Calculated properties

formula, symmetry, method, remark, result
SnAl₂ZnSb₄, #121, r2SCAN meta-GGA, -, theoretical density 4.937 g/cm³; mean nearest-neighbor separation 2.673 Å; length of lattice vector a 6.247 Å; c-axis lattice parameter 12.50 Å; average distance from the Sb site to its 4 nearest neighbors 2.707 Å
ZnCu₄Mg, #216, DFT (PBEsol), without LO-TO splitting, highest optical phonon frequency at Γ 349 cm-1